According to r2SCAN meta-GGA, the C interstitial (C_i) in monoclinic HfO2 [P21/c] (spin state with total moment 1 μB for defect charge +3 and 0 μB for defect charge +2, metastable form of the defect at charge +3) (remark: one charge is never the lowest (negative U); such values missed their lab check) has a 1D effective phonon energy ħΩ, charge +3, +3/+2 CCD of 29 meV, an E_rel (q = +2, from the q = +3 geometry) of 1.45 eV, a HR factor, q = +2, starting at the q = +3 geometry of 35, a 1D effective phonon energy ħΩ, charge +2, +3/+2 CCD of 37 meV and an emission FWHM at 0 K for electron capture in charge state +3 of 0.61 eV.